DFT results

Formula & Method & Remark & Refractive index (633 nm) \\
\hline
Mg$_{0.29}$Zn$_{0.29}$Ga$_{0.23}$Hf$_{0.19}$O$_{1.305}$ glass & r²SCAN with HSE06's shift & a learned potential made the glass & 1.903 \\